PBEsol gives a (010)-oriented surface of TaWO4 in Cmmm, no. 65 (7.1 Å thin film) a work function of 5.42 eV. optB88-vdW gives a sheet of graphite (C) in P63/mmc (4 layers) an electron affinity of 4.60 eV. In the lab, C (graphite, P63/mmc) shows an electron affinity of 4.6 eV (approximate value). LDA gives a Sb-for-S substitution (SbS) (next to 3 Hf) in a sheet of Hf2ZrS6 (site fraction 1/18) a work function of 5.71 eV. PBEsol gives a (110)-oriented surface of Ru2FeSn in Fm-3m, no. 225 (6.5 Å thin film) a density of states within about 0.2 eV of the Fermi level of 1.075 states/eV per atom, a spin polarisation near the Fermi level of 11.66 % and a largest spin moment on one atom of 2.922 μB. PBEsol predicts that a (100)-oriented surface of LaTaO4 (lanthanum tantalate) in I-4m2, no. 119 (6.0 Å thin film) has an ionization potential of 5.33 eV. HSE06@PBE predicts that a Sb-for-As substitution (SbAs) (site 5 of 6) in Ga5Al2PAs6 in Cm, no. 8 (site fraction 1/18) has a calculated widest gap near the Fermi level of 1.399 eV and a calculated gap between filled and empty levels of 1.399 eV. PBEsol gives a 2D form of CdNiO2 a work function of 4.73 eV. PBE gives a (11-20)-oriented surface of LaY in P-6m2, no. 187 (8.9 Å thin film) a work function of 2.89 eV.